Computed values

Task: estimate the PBEsol+DMFT result for Zr₅FeSb₃ [No. 193].
Answer: largest lasting moment of a d shell in the paramagnet 1.150 μB and largest instantaneous moment of a d shell 2.030 μB